DFT results

1. gas–solid reaction TaBr₅(g) + 5/3 NH₃(g) → TaN(s) + 1/3 N₂(g) + 5 HBr(g), written per TaBr₅ molecule: rev-vdW-DF2 (remark: this method missed its lab check, putting depositions too far uphill) electronic reaction energy ΔE_r 2.69 eV, reaction free energy at 200 °C with each gas at 1 bar 0.57 eV, reaction free energy at 300 °C with each gas at 1 bar 0.25 eV, reaction free energy at 400 °C with each gas at 1 bar -0.07 eV
2. amorphous phase of TiSi₂O₆, reaction Si-O + NH3 → Si-NH2 + H-O of one molecule with one Si-O bond, in the final state of the reaction at Si in 4-fold O coordination, cleaving a typical 1.61 Å bond to O that linked 2 Si at an angle of 134°: r2SCAN+rVV10 (remark: a learned potential made the glass; other bonds change too; the attacked bond doesn't fully break) Si···O separation of the attacked centre and the leaving atom 1.99 angstrom, interatomic distance from the attacked Si center to the N of the reacting molecule 1.81 angstrom, distance between the N of the molecule and the transferred H 2.63 angstrom, O···H distance (leaving atom to transferred atom) 0.98 angstrom
3. the reaction Al(hfac)I2* → AlI2* + hfac* on Al/Cu-terminated θ-CuAl2(101), hfac: hexafluoroacetylacetonate: harmonic transition-state theory on RPBE//rev-vdW-DF2 (remark: DFT didn't follow the whole path; the reactant is unbound in this method, so this means little) log₁₀ of the forward rate constant k_f (s⁻¹) at 200 °C 7.2, log₁₀ of the forward rate constant k_f (s⁻¹) at 300 °C 8.3, log₁₀ of the forward rate constant k_f (s⁻¹) at 400 °C 9.0
4. hexagonal La2O3 (P-3m1), Ni on La's site, net spin 4 μB at charge +1 and 3 μB at charge 0: DD-r2SCAN (remark: the same atoms are lower as another defect; such values missed their lab check) E_em for electron capture at q = +1 (vertical, if radiative) 3.59 eV, E_abs for electron photoemission to the conduction band from q = 0 (vertical) 5.85 eV